4H-silicon carbide [#186], v_{C}–Ga_{Si} pair, 4H, q = +1, sites: C (4 Si at 1.89 Å) and Si (4 C at 1.89–1.90 Å); r2SCAN meta-GGA (remark: such values missed their lab check; the frozen core may make Si's shifts 10 to 20% too large); average initial-state Si 2p core-level shift (CLS, binding-energy scale) from pristine bulk for 2 atoms in the shell 2.5 Å from the defect center, lower in value of the shell's 2 environments 1.01 eV; initial-state Si 2p core-level binding energy shift relative to the pristine crystal for an atom 2.5 Å from the defect center (higher value of 2 inequivalent site types at that distance) 1.12 eV; ΔE_B(Si 2p) relative to the perfect crystal (initial state, mean of 2 atoms 3.7 Å from the defect centre) 0.16 eV; ΔE_B(Si 2p) relative to the perfect crystal (initial state, mean of 2 atoms 3.9 Å from the defect centre) 0.19 eV